Simulation summary

Calculations on an H atom (neighbours Ga at 2.09 Å (which has 3 O); nearest O at 2.67 and 2.75 Å; H at 0.774 Å) at an O vacancy holding two H (charge +1; as H2; the missing O was bonded to 2 In and 1 Ga; nearest metals In at 2.1 Å, Ga at 2.3 Å, In at 3.0 Å, Ga at 3.7 Å and Ga at 3.8 Å) in InGaZnO4 in the amorphous state with DFT (r2SCAN) (remark: a learned potential made the glass; it may ionize in a larger cell; this form is never the stable one in HSE06) yield a net s spin on the atom (in its PAW sphere) of -0.002 electrons.